rev-vdW-DF2 run on trigonal Si8Sb6As8Te9 in P312, No. 149 finished: formation energy per atom = -0.07 eV/atom
DFT-r2SCAN run on orthorhombic ReWB in Ima2, No. 46 finished: formation energy per atom = -0.26 eV/atom
r2SCAN+U run on tetragonal Cu6BaO4 in I4122, No. 98 finished: formation energy per atom = -0.99 eV/atom
r2SCAN+rVV10 run on tetragonal GaAgGeSiP4 in I-4, No. 82 finished: formation energy per atom = -0.20 eV/atom
DFT-r2SCAN run on LiNiAl2 in Fm-3m finished: formation energy per atom = -0.48 eV/atom
DFT-r2SCAN run on orthorhombic AgBa3HBrF3 in Imm2, No. 44 finished: formation energy per atom = -2.60 eV/atom
r2SCAN+rVV10 run on orthorhombic BiSrO2I in Pnma, No. 62 finished: formation energy per atom = -2.05 eV/atom
DFT-r2SCAN run on quaternary Heusler VMnCoAl in F-43m finished: formation energy per atom = -0.31 eV/atom
DFT-r2SCAN run on tetragonal ThLiSbO in P4/nmm, No. 129 finished: formation energy per atom = -2.18 eV/atom
DFT-r2SCAN run on cubic MgCu2O4 in Fd-3m, No. 227 finished: formation energy per atom = -1.27 eV/atom
DFT-r2SCAN run on hexagonal Hf8S in P-62m, No. 189 finished: formation energy per atom = -0.27 eV/atom
r2SCAN+rVV10 run on monoclinic Li3Nd2B3O9 in P21/c, No. 14 finished: formation energy per atom = -2.98 eV/atom
DFT-r2SCAN run on orthorhombic NiTe2 in Pnma, No. 62 finished: formation energy per atom = -0.20 eV/atom; vs experiment: NiTe2 (P-3m1): formation enthalpy = -21 kcal/mol (298 K)
HSE06+D3 run on KLiTe in P63/mmc finished: formation energy per atom = -1.21 eV/atom
r2SCAN+U run on rhombohedral Ni3Y4PbO14 in R-3m, No. 166 finished: formation energy per atom = -2.25 eV/atom
DFT-r2SCAN run on monoclinic Zr3YKCs8Sb4As4 in C2, No. 5 finished: formation energy per atom = -0.80 eV/atom
DFT-HSE06 run on Pb3MoO6 in C2/c finished: formation energy per atom = -1.47 eV/atom
DFT-HSE06 run on SiB3 in Imma finished: formation energy per atom = -0.04 eV/atom
r2SCAN+D4 run on Bi2GeSe4 in R-3m finished: formation energy per atom = -0.35 eV/atom
DFT-r2SCAN run on orthorhombic AlGaCa2O5 in Ima2, No. 46 finished: formation energy per atom = -2.96 eV/atom
r2SCAN+rVV10 run on rhombohedral Pt2KS3 in R-3m, No. 166 finished: formation energy per atom = -0.78 eV/atom
r2SCAN+rVV10 run on tetragonal InBe2LiTe4 in I-4, No. 82 finished: formation energy per atom = -0.58 eV/atom
r2SCAN+U run on tetragonal CuLiO2 in I41/amd, No. 141 finished: formation energy per atom = -1.22 eV/atom
DFT-r2SCAN run on trigonal Mg5SrP4 in P-3m1, No. 164 finished: formation energy per atom = -0.96 eV/atom